Calculated properties

Compound	Symmetry	Case	Theory	Remark	Result
Si₀.₅Ge₀.₅(100)-(2×1) with the dangling bond of every dimer atom saturated by one H	-	Si atom (in Cl5Si2; bonded to 3 Cl and Si) of the adsorbed product of the step Si-H* + Si2Cl6 → Si-Si(SiCl3)Cl2* + HCl (SiCl3 = trichlorosilyl), areal coverage of 0.82 per square nanometer	r²SCAN+rVV10	one random arrangement of the alloy; the product may have lower forms	minimum Si–Cl bond length 2.03 Å; longest Si-Cl bond distance 2.05 Å; bond distance R(Si–Si) 2.33 Å; height above the topmost non-hydrogen atom of the adsorbate-free surface 3.8 Å
amorphous In-Ga mixed oxide with a molar In-to-Ga ratio of 2:1	-	O atom (bonded to 1 In and 3 Ga; 2.66 Å from the defect) at an O vacancy holding two H (charge +2; as one H on metal and a hydroxyl; the missing O was bonded to 1 In and 2 Ga; nearest metals Ga at 2.0 Å, Ga at 2.1 Å, In at 2.4 Å, In at 3.0 Å and Ga at 3.7 Å)	HSE06 on r²SCAN geometries	such values missed their lab check; a learned potential made the glass	electric quadrupole coupling constant C_Q of the O-17 nucleus 2.25 MHz
short-circuited metal-insulator-metal stack (metal: Mo(110), insulator: wurtzite Al₀.₆₇Sc₀.₃₃N(0001))	-	8 cation planes thick, ordered alloy with zigzag chains of the rarer cation, bcc Mo strained to fit the film, single domain, with Ga in place of all the outermost cations at its top interface, polarized toward the top interface, at the interface that the polarization points away from	r²SCAN+rVV10	not checked against measurements	distance between the film's outermost cation plane and the first electrode plane 2.55 Å; buckling of the first electrode layer 0.29 Å; areal Bader charge density of the nearer half of the electrode 3.51 e/nm²; mean Bader charge on the outermost nitrogen atoms of the film -2.02 e; Δz_max of the film's N beyond its outermost cations 0.87 Å
amorphous Ga-Zn mixed oxide with a molar Ga-to-Zn ratio of 5:1	-	O atom (neighbours Ga at 1.77 Å (which has 4 O), Ga at 1.79 Å (4 O); 2.09 Å from the defect) at an O vacancy (charge +2; the missing O was bonded to 3 Ga; nearest metals Ga at 1.6 Å, Ga at 2.2 Å, Ga at 2.6 Å, Ga at 3.3 Å and Ga at 3.4 Å)	LAK with a full core hole on r²SCAN geometries	such values missed their lab check; a learned potential made the glass; includes a lasting rearrangement of the glass	defect-induced shift of the same atom's O K-edge onset -1.44 eV; O K-edge XAS centroid shift vs. the same atom in the defect-free structure -0.35 eV
gaseous MgCpCl	-	name: chloro(cyclopentadienyl)magnesium	G0W0@ωB97X-D3(BJ)//ωB97X-D3(BJ)	not checked against measurements	EB of occupied level 8 (numbered from the HOMO, degenerate levels grouped) 18.5 eV; EB of occupied level 9 (numbered from the HOMO, degenerate levels grouped) 23.0 eV; EB of occupied level 10 (numbered from the HOMO, degenerate levels grouped) 23.6 eV; EB of occupied level 11 (numbered from the HOMO, degenerate levels grouped) 27.5 eV
N replacing O near the interface of an amorphous Al₂O₃ layer on amorphous InGaZn₄O₇	-	1.0 Å deep in the a-InGaZn₄O₇ layer measured from interface 1, bonded to 1 Al, 2 Ga and 1 Zn	HSE	one site in one model	total spin magnetic moment (q = +5) 0.00 μB; minimum bond length at the N atom (N–O bond), charge state +5 1.207 Å; intrinsic atomic orbital charge, N atom, q = +5 0.38 e
amorphous phase of In-Ga-Zn-O with 1:1:2 cation stoichiometry	-	Zn atom (neighbours O at 1.95, 1.98, 2.04 and 2.10 Å; nearest metal Zn at 2.85 Å; 3.1 Å from the defect) at an O vacancy with one H 4.7 Å away (charge 0; as H on metal; the missing O was bonded to 1 In and 2 Zn; the metals nearest to the vacant site are In at 1.6 Å, Zn at 2.2 Å, Zn at 2.4 Å, Zn at 3.1 Å and Ga at 3.4 Å)	LAK on r²SCAN geometries	not checked against measurements; a learned potential made the glass; it may ionize in a larger cell; the isotropic part lacks core polarization; this form is never the stable one in HSE06	⁶⁷Zn Fermi contact coupling constant 4.1 MHz; zinc-67 principal hyperfine parameter A of smallest magnitude 3.9 MHz; intermediate-magnitude principal value of the ⁶⁷Zn hyperfine tensor 4.1 MHz; largest-magnitude principal value of the ⁶⁷Zn hyperfine tensor 4.4 MHz
bare hexagonal La2O3(0001)	-	ordered monolayer of C6H6O (R-OH → RO* + H*, R = phenyl, H* on a surface anion), 4.99 molecules per nm², 2 per cell	rev-vdW-DF2	this kind of calculation missed its lab check; includes a rearrangement of the surface	film thickness from the topmost atom of the uncoated substrate to the topmost atom of the monolayer, ignoring hydrogen 5.0 Å
the reaction OH* → H* + O* on Al/Rh-terminated RhAl(110) precovered with 8.9 O per nm²	-	1.01 nm² cell	harmonic transition-state theory on r²SCAN+rVV10//rev-vdW-DF2	the same calculation in rev-vdW-DF2 missed its lab check on clean surfaces' barriers; the surface itself rearranges; the barrier may be too high, as the path starts above the reactants' lowest state; the layer rearranges into a higher form than its reference, and a lower one may exist; may include a further rebuilding of the surface	log10(kf/s⁻¹) at 200 °C -6.1; log10(kf/s⁻¹) at 300 °C -2.9; log10(kf/s⁻¹) at 400 °C -0.6
MoCp(CO)2(NO) adsorbed on Mo(321) precovered with 10.8 O per nm²	-	periodic surface cell of 1.67 square nanometres	r²SCAN+rVV10//rev-vdW-DF2	the same calculation in rev-vdW-DF2 missed its lab check on clean surfaces	Ead (negative = bound) -3.64 eV
ZnGaInO₄	P2/m	nitrogen–silicon complex (N_O–Si_Ga), ordered cation arrangement, O site bonded to 2 Ga and 2 Zn at 2.03 Å on average, net magnetization 1 μB (q = +1), 0 μB (q = 0)	DD-r²SCAN + one-dimensional multiphonon theory with HSE06 coupling	such values missed their lab check badly, and real capture can be far faster	direct NMP electron capture cross section, 300 K, charge state +1 2.7e-15 cm²; direct multiphonon-emission cross section for valence-band hole capture at 300 K, q = 0 2.1e-17 cm²
a shorted capacitor of wurtzite Al0.67Sc0.33N (0001) between W(110) electrodes	-	8 cation planes thick, ordered alloy with zigzag chains of the rarer cation, bcc W strained to fit the film, abrupt single-domain model, with 1/3 N removed for each outermost cation at its top interface, polarized toward the top interface	TASK on r²SCAN+rVV10 geometries	not checked against measurements	change in electron barrier height at the top interface relative to the stoichiometric interface -0.41 eV